Simulation summary

Crystal & Symmetry & System & Functional & Result \\
\hline
GaAlSbAs & No. 6 & superlattice, 1/1 stacking & PBE & average nearest-neighbor distance around Sb (CN = 4) 2.652 angstrom; average nearest-neighbor distance around As (CN = 4) 2.534 angstrom \\
In2Al2P2BiSb & No. 6 & superlattice, 1/1 stacking & PBE & average nearest-neighbor distance around Sb (CN = 4) 2.747 angstrom; average nearest-neighbor distance around Bi (CN = 4) 2.807 angstrom \\